DFT results

At the HSE06 on r²SCAN geometries level, CdTe (space group F-43m) doped with 9.0×10²⁰ cm⁻³ Br occupying 6.25% of the Te sublattice (periodic array of neutral dopants, at the undoped r2SCAN+rVV10 lattice, no spin-orbit coupling) (remark: not checked against measurements; the sampled k-points may miss some valleys) shows a penetration of the Fermi level into the conduction band of the impurity-free host with as many electrons in a uniform positive background of 1.227 eV. At the HISS level, an oxygen–vacancy defect pair (O(As)–V(Ga)) in GaAs (net spin 2 μB at charge 0 and 1 μB at charge -1) (remark: such values missed their lab check) shows an energy released on relaxing charge state 0 from the equilibrium geometry of charge state -1 to its own of 0.22 eV, a Huang–Rhys S of the final charge state 0 after a vertical transition at the geometry of charge state -1 of 24, an energy of the effective phonon mode at charge 0, 1D configuration coordinate for the 0/-1 transition of 9 meV, an energy released on relaxing charge state -1 from the equilibrium geometry of charge state 0 to its own of 0.27 eV, a Huang–Rhys S of the final charge state -1 after a vertical transition at the geometry of charge state 0 of 20 and an energy of the effective phonon mode at charge -1, 1D configuration coordinate for the 0/-1 transition of 13 meV.